Simulation summary

crystal & symmetry & case & functional & remark & result \\
\hline
orthorhombic BaNiO2 & Cmcm & ε_biax = +0.8% in the (100) plane & GGA-PBEsol & doubtful & directionally averaged hole effective mass (harmonic mean) 1.176 m₀ \\
Ti$_{3}$Cu$_{4}$ & I4/mmm, tetragonal & -1.6% uniaxial strain parallel to [001] & SevenNet-l3i5 (machine-learned potential) & - & energy relative to the unstrained structure 1.498 meV/atom; σ$_{uniaxial}$ (tensile > 0) -2.202 GPa \\
Sn$_{2}$ZrS$_{4}$Te$_{2}$ & P$\bar{3}$m1, trigonal & -0.75% uniaxial strain parallel to [11$\bar{2}$0] & r²SCAN+rVV10 & - & mean lateral strain ε$_{lat}$ 0.239 % \\
Fe2AgIn3 & P4/mmm & - & DFT-LDA & - & density of states within about 0.2 eV of the Fermi energy 0.985 states/eV per atom; spin polarization P close to the Fermi level -64.60 %; highest spin moment of any atom 2.027 μB \\
CaSc$_{2}$Pt$_{3}$ & P4/mmm, tetragonal & -1.5% uniaxial strain parallel to [001] & MACE-MPA-0 (machine-learned potential) & - & volume 19.1 A^3/atom \\
Sn$_{3}$GaN & Cmcm, orthorhombic & - & MACE-MPA-0 (machine-learned potential) & doubtful: it relaxed to a cell whose proportions differ from the given one's by over 8% & min. optical phonon freq. at Γ (imag. as negative) -235.3 cm^-1 \\
ordered NaO$_{4}$I$_{0.5}$Br$_{0.5}$ & I$\bar{4}$m2, tetragonal & - & GGA-PBEsol & - & min. optical phonon freq. at Γ (imag. as negative) -98.49 cm^-1; average electronic part of the relative permittivity 2.619; static refractive index n(0) averaged over directions 1.618 \\
YbAsO$_{4}$ & I4$_{1}$/amd, tetragonal & -3% uniaxial strain parallel to [001] & HSE12 & 4f levels left out & calculated E$_{g}$ 6.73 eV \\